Calculations on a sheet of ZrTaSe4 (+0.8% biaxial strain in its plane) with LDA yield a density of states within about 0.2 eV of the Fermi energy of 0.372 states/eV per atom, an elastic strain energy of 1.464 meV per atom and a mean in-plane stress (σxx + σyy)/2 (negative in compression) of 0.768 N/m.

With PBE, we obtain for TiSnAs2Te2 (space group Imm2, orthorhombic) a density of states within about 0.2 eV of the Fermi energy of 0.596 states/eV per atom.

With WC, we obtain for SiGe (space group P63/mmc, hexagonal) a density of states within about 0.2 eV of the Fermi energy of 0.364 states/eV per atom.

With r²SCAN+rVV10, we obtain for GeSn2C2 (space group Imm2, orthorhombic) a density of states within about 0.2 eV of the Fermi energy of 0.327 states/eV per atom.

With PBE+D3(BJ), we obtain for AuBiH4 (space group Cmmm) (at 4.5 GPa) a density of states within about 0.2 eV of the Fermi energy of 0.215 states/eV per atom.

With LDA, we obtain for the Mn-Co compound MnCo3 (space group Pm-3m, cubic) (remark: not the ground state; doubtful) a density of states within about 0.2 eV of the Fermi energy of 1.932 states/eV per atom and a mean carrier speed at the Fermi energy of 2.211 10⁵ m/s.

Calculations on fluorite-type CoSi2 (space group Fm-3m) (-0.5% uniaxial strain along [111]) with r2SCAN yield a density of states within about 0.2 eV of the Fermi energy of 0.320 states/eV per atom, a mean carrier speed at the Fermi energy of 7.926 10⁵ m/s, an elastic strain energy of 0.260 meV per atom and a stress along the uniaxial loading direction (positive for tension) of -1.335 GPa.

Calculations on Al3InP4 (aluminum indium phosphide) (space group Pm-3m, cubic) with PBEsol+SOC yield a density of states within about 0.2 eV of the Fermi energy of 0.443 states/eV per atom.